Calculated properties

Mn4TiHf (11-23) in R3m; r2SCAN meta-GGA; surface energy: 2.08 J m⁻²
Nb5Sn3 in I4/mcm; r2SCAN meta-GGA; calculated band gap: 0.00 eV
Ti3P-type Nb3Si in P42/n; r2SCAN meta-GGA; theoretical density: 7.49 g/cc; E_hull (compound itself excluded from the hull): 11 meV per atom; atomization energy per atom: 6.47 eV per atom; N(E_F): 0.60 per eV per atom [expt.: density 7.52 g/cm³ (Ti3P type, from lattice parameters)]
Mn2SnBi in Pnma; r2SCAN meta-GGA; self-consistent anisotropy field B_a at the r2SCAN level: 12.3 T; κ (magnetic hardness, r2SCAN, self-consistent): 2.58; (BH)max upper limit (r2SCAN, self-consistent): 171 kJ/m³; r²SCAN-calculated μ_0M_s: 0.93 T
BaCu2S2 in I4/mmm; r2SCAN+rVV10; theoretical density: 5.81 g/cc; E_hull (compound itself excluded from the hull): 8 meV per atom; atomization energy per atom: 4.46 eV per atom
ZrOSe in P213; r2SCAN+rVV10; theoretical density: 6.25 g/cc; E_hull (compound itself excluded from the hull): 15 meV per atom; atomization energy per atom: 6.51 eV per atom
Cu13Sb10 in P-3, nonmagnetic calculation; r2SCAN+rVV10; theoretical density: 7.38 g/cc; atomization energy per atom: 3.50 eV per atom; N(E_F): 0.27 per eV per atom
BeCu3 in Fm-3m; r2SCAN meta-GGA; calculated band gap: 0.00 eV
CoMg2O4 (001) in P4122; r2SCAN meta-GGA (remark: may be polar); surface energy: 1.40 J m⁻²
K3SrF5 in Cm; r2SCAN meta-GGA; theoretical density: 2.74 g/cc; E_hull (compound itself excluded from the hull): 89 meV per atom; atomization energy per atom: 4.25 eV per atom
NiCo3Mn4 (110) in P4/mmm; r2SCAN meta-GGA; surface energy: 2.08 J m⁻²
AlSI in Pca21; G0W0 from r2SCAN (with r2SCAN's spin-orbit coupling added); calculated minimum direct band gap (G0W0+SOC): 4.88 eV; calculated ΔE_g (direct minus fundamental, SOC-corrected G0W0): 0.02 eV